DFT results

Compound & System & Functional & Remark & Y 3d binding energy shift with respect to the corresponding site in the pristine bulk [eV] & Y 3d core-level shift with respect to the site-averaged pristine bulk value [eV] \\
\hline
bixbyite Y₂O₃ & oxygen–oxygen complex (Oᵢ–Oᵢ), charge 0, atom: Y with 7 O at 2.22 to 2.36 Å, 2.2 Å from the defect & PBEsol ΔSCF on r2SCAN geometries & such values missed their lab check, which had only other elements & -0.26 & -0.28 \\